Simulation summary

ωB97X-D3(BJ) gives Rh(CH₂CHCH₂)(CO)₂ + H₂ → RhH₂(CH₂CHCH₂)(CO)₂ (gas phase, oxidative addition) a S(TS) − ΣS(isolated starting reactants) at 298 K and 1 bar for step 1 of 2 on the singlet path of -116.7 J/(mol K) and a ZPE contribution to ΔH‡ referenced to infinitely separated reactants (singlet channel, step 1 of 2) of 10.1 kJ/mol.

ωB97X-D3(BJ) gives gas-phase ligand exchange between TiBr₄ and BCl₃ to form TiBr₃Cl and BBrCl₂ a S(TS) − ΣS(isolated starting reactants) at 298 K and 1 bar for step 1 of 2 on the singlet path of -157.7 J/(mol K) and a ZPE contribution to ΔH‡ referenced to infinitely separated reactants (singlet channel, step 1 of 2) of 0.3 kJ/mol.

ωB97X-D3(BJ) predicts that the gas-phase ligand exchange Rh(C2H4)2Cp + AlCl3 → Rh(C2H4)2Cl + AlCpCl2 has a S(TS) − ΣS(isolated starting reactants) at 298 K and 1 bar for step 1 of 2 on the singlet path of -194.8 J/(mol K) and a ZPE contribution to ΔH‡ referenced to infinitely separated reactants (singlet channel, step 1 of 2) of 1.3 kJ/mol.

ωB97X-D3(BJ) gives the gas-phase reaction Al(CH3CH(CH3)O)(CH3)2 + Si(NH2)4 → Al(CH3)2(NH2) + Si(NH2)3(OCH(CH3)2) (second reactant: a molecular model of an amino group; surface modeled: silicon nitride) a S(TS) − ΣS(isolated starting reactants) at 298 K and 1 bar for step 2 of 2 on the singlet path of -209.9 J/(mol K) and a ZPE contribution to ΔH‡ referenced to infinitely separated reactants (singlet channel, step 2 of 2) of 6.4 kJ/mol.

ωB97X-D3(BJ) predicts that the gas-phase ligand exchange IrCp(CO)2 + AlH3 → IrH(CO)2 + AlH2Cp has a S(TS) − ΣS(isolated starting reactants) at 298 K and 1 bar for step 1 of 2 on the singlet path of -154.3 J/(mol K) and a ZPE contribution to ΔH‡ referenced to infinitely separated reactants (singlet channel, step 1 of 2) of 4.0 kJ/mol.

ωB97X-D3(BJ) gives the gas-phase ligand exchange WH2Cp2 + AlCl3 → WH2CpCl + AlCpCl2 a S(TS) − ΣS(isolated starting reactants) at 298 K and 1 bar for step 1 of 2 on the singlet path of -184.5 J/(mol K) and a ZPE contribution to ΔH‡ referenced to infinitely separated reactants (singlet channel, step 1 of 2) of 3.9 kJ/mol.

ωB97X-D3(BJ) predicts that the gas-phase silylation Rh(CH2CHCH2)(CO)2 + Si2H6 → Rh(SiH3)(CO)2 + SiH3CH2CHCH2 has a S(TS) − ΣS(isolated starting reactants) at 298 K and 1 bar for step 1 of 2 on the singlet path of -173.8 J/(mol K) and a ZPE contribution to ΔH‡ referenced to infinitely separated reactants (singlet channel, step 1 of 2) of 7.0 kJ/mol.

ωB97X-D3(BJ) gives the gas-phase proton-transfer reaction RhCl(PF₃)₂ + N₂H₄ → Rh(NH₂NH)(PF₃)₂ + HCl a S(TS) − ΣS(isolated starting reactants) at 298 K and 1 bar for step 1 of 2 on the singlet path of -191.4 J/(mol K) and a ZPE contribution to ΔH‡ referenced to infinitely separated reactants (singlet channel, step 1 of 2) of 6.1 kJ/mol.